Simulation summary

RuRh2Ga3 (space group P4/mmm) by rev-vdW-DF2 => average DOS within approximately ±0.4 eV of the Fermi level 0.356 states/eV per atom